DFT results

compound & system & functional & remark & vertical -2 → -1 trap level referenced to the VBM of 4H-SiC [eV] & lattice relaxation energy following the vertical -2 → -1 transition [eV] & ΔQ (-1/-2) [amu^½ Å] \\
\hline
O vacancy near the SiO$_2$/4H-SiC interface on the polar basal-plane faces & 2.5 Å into the amorphous SiO2 from interface 2, the C face, (000-1), of 4H-SiC against SiO2, at a site bonded to 2 Si & HSE06 & one site in one model; one charge is only metastable; this method missed its lab check & 2.90 & 1.20 & 3.4 \\